DFT results

Formula & Case & Theory & Remark & Result \\
\hline
4H-SiC & B_Si-Cl_C pair, 4H polytype, charge -1, spin 1/2, on the hexagonal site of C and the quasi-cubic site of Si, about C1 symmetry, nucleus: C with 4 Si at 1.88 to 1.89 Å, 4.42 Å from the atom with the most spin & r2SCAN on HSE06 geometries & in a test radical the isotropic part was over 25% off the all-electron value & isotropic ¹³C hyperfine coupling a 23.6 MHz; axial ¹³C hyperfine coupling b (A∥ = a + 2b) 1.48 MHz \\
diamond (C) & Si_C-Va_C pair, charge -1, spin 1/2, about C2h symmetry, nucleus: C with 4 C at 1.54 to 1.56 Å, 1.54 Å from the atom with the most spin, mean of 4 alike & DD-PBE0 on HSE06 geometries & - & isotropic ¹³C hyperfine coupling a -5.55 MHz; axial ¹³C hyperfine coupling b (A∥ = a + 2b) 0.57 MHz; net spin on the atom (in its Voronoi cell) 0.000 electrons \\